DFT results

| crystal | symmetry | method | volume per atom [A^3/atom] |
|---|---|---|---|
| CsCu4Se3 | P4/mmm | PBE | 21.7 |
| CaYCuCl6 | P312 | r2SCAN+rVV10 | 25.2 |